Calculated properties

We ran rev-vdW-DF2 on Ru(cyclo[CH2CHCHCHCHCH])(CO)3 adsorbed on Ru(0001) precovered with 7.5 CO per nm² (A = 1.59 nm²) and found that its sum of net atomic Bader charges over the adsorbate is -0.88 e, its work function change upon adsorption, ΔΦ is -0.99 eV and its top harmonic vibrational frequency of the adsorbed species is 3127 cm^-1.